{"formula": "amorphous TiSi", "case": "without spin", "xc": "DFT (r2SCAN)", "remark": "not checked against measurements; a learned potential made the glass; rough, from one cell", "bulk modulus [GPa]": 140}
{"formula": "dried a-SiO2 slab with a free OH coverage of 1.4 nm⁻² and strained Si exposed at the surface", "case": "N atom (bonded to 2 C, and to Si of the surface) of intact adsorbed imidazole, surface coverage 0.69 nm⁻²", "xc": "r2SCAN on r2SCAN+rVV10 geometries", "remark": "one small patch, and a learned potential made the glass; the surface is metastable, as it has a lower form", "ground-state Bader charge of N [e]": -1.48, "final-state Bader charge of N, including the core-hole charge [e]": -1.28, "increase in the adsorbate's Bader electron population with the core hole (an overestimate of the charge transfer)": 0.12}
{"formula": "gas-phase electron-impact dissociative ionization e + Sn(OH)2 → Sn(OH)⁺ + OH + 2e", "xc": "ωB97M-V//ωB97X-D3(BJ)", "remark": "not checked against measurements", "0 K thermochemical threshold energy [eV]": 10.76}
{"formula": "4H-SiC", "case": "Se dopant on a C site, 4H phase, 1×10²⁰ cm⁻³ neutral defects on C h sites", "xc": "PBEsol (partly with r2SCAN force constants) + T-matrix and Boltzmann transport", "remark": "the same calculation in r2SCAN missed its lab check; from a small supercell, whose images affect the defect strongly", "mean phonon-defect scattering rate τ⁻¹ at a frequency of 2 THz [ns⁻¹]": 0.87, "mean phonon-defect scattering rate τ⁻¹ at a frequency of 3 THz [ns⁻¹]": 7.9, "mean phonon-defect scattering rate τ⁻¹ at a frequency of 4 THz [ns⁻¹]": 110, "mean phonon-defect scattering rate τ⁻¹ at a frequency of 6 THz [ns⁻¹]": 140, "mean phonon-defect scattering rate τ⁻¹ at a frequency of 8 THz [ns⁻¹]": 110, "mean phonon-defect scattering rate τ⁻¹ at a frequency of 12 THz [ns⁻¹]": 110}